The band of the symmetric Si-C stretch of CH3 bonded to Si (mixed with the symmetric Si-O stretch of O bonded to two Si; one mode per cell) at the reacting site before the step O-SiMe3* + AlMe2(OiPr) → O-AlMe(OiPr)* + SiMe4 (earlier: SiMe3(NMe2) binds at O-H and loses NMe2 as HNMe2) on low-cristobalite SiO2(101) (single-silanol coverage: 4.9 nm⁻²) (slab model with a cell area of 1.6 nm²) was studied in rev-vdW-DF2, where its bond length averaged over the stretching bonds equals 1.871 Å.